DFT results

[r²SCAN] Mg₂N₃Nb (#63), (312) surface plane: IP = 5.39 eV
[r²SCAN] AlPO4 (I41), (100) surface: IP = 7.76 eV
[r²SCAN] MnO₂Sr (#33), (210) surface plane: IP = 2.45 eV
[r²SCAN] Fe₂GeO₅ (#58), (110) surface plane: IP = 7.05 eV
[r2SCAN+rVV10] Bi₂Mg₁₀Te₇ (#4), (100) surface plane: IP = 5.35 eV
[r2SCAN+rVV10] BK₃Se₃ (#11), (001) surface plane: IP = 3.60 eV
[r2SCAN+rVV10] AgInSn2As4 (I-4), (100) surface: IP = 5.00 eV
[r²SCAN] As₄BiCd₄Tl (#10), (201) surface plane: IP = 4.40 eV
[r²SCAN] Ge₂K₂LiRbSi₂ (#62), (001) surface plane: IP = 2.35 eV
[r²SCAN] bismuth phosphate (#88), (101) surface plane: IP = 6.33 eV
[r²SCAN] In₃S₈Ti₂ (#44), (110) surface plane: IP = 5.32 eV
[r2SCAN+U] cuprous ferrite (#92), (100) surface plane: IP = 5.25 eV
[r2SCAN+rVV10] CuGa₂PS₂ (#119), (001) surface plane: IP = 5.01 eV
[r²SCAN] AgGaS2 (I4/mcm), (100) surface: IP = 6.00 eV
[r2SCAN+rVV10] Cs₄SiTe₄ (#215), (100) surface plane: IP = 3.59 eV
[r²SCAN] N₆WZr₃ (#206), (111) surface plane: IP = 5.34 eV